We ran rev-vdW-DF2 on CF adsorbed on Cu(111) and found that its shortest bond from adsorbate C to surface Cu is 1.92 Å and its C-F bond length within the adsorbate is 1.33 Å.